DFT results

LaCuSO (R3m) / optB88-vdW (remark: doubtful: it includes the strain energy of another functional's geometry) / mixing enthalpy with respect to R-3m LaCuO2 and R-3m LaCuS2: 36.30 meV atom⁻¹